Calculated properties

| Compound | Theory | Remark | Rate constant k(25 °C) per path for descent of the step by hopping [s⁻¹] | Rate constant k(100 °C) per path for descent of the step by hopping [s⁻¹] | Rate constant k(250 °C) per path for descent of the step by hopping [s⁻¹] | Rate constant k(400 °C) per path for descent of the step by hopping [s⁻¹] |
|---|---|---|---|---|---|---|
| single Cu adatom at a close-packed step on Cu(100) with 50% Ag in the edge row, at every other site | transition-state theory on RPBE with r2SCAN+rVV10's prefactor | the same calculation in r2SCAN+rVV10 missed its lab check on barriers; the adatom is metastable, as it's lower once it enters or rearranges the surface; the added element's arrangement is assumed | 14 | 2900 | 1.2e+06 | 3.6e+07 |
| single Rh adatom at an A-type step on Rh(111) with 50% Al in the edge row, at every other site | transition-state theory on r2SCAN+rVV10 with PBEsol's prefactor | this method missed its lab check on barriers; the slab's magnetism may be an artefact; the added element's arrangement is assumed | 0.055 | 29 | 38000 | 2e+06 |